First-principles data

We ran r2SCAN+rVV10 on trigonal CaMg2N2(0001) on rhombohedral CaSnF6(01-12) and found that its work of interfacial separation is 1.12 J/m2, its minimum interfacial distance is 1.93 Å and its interface dipole (ID) is -1.25 eV.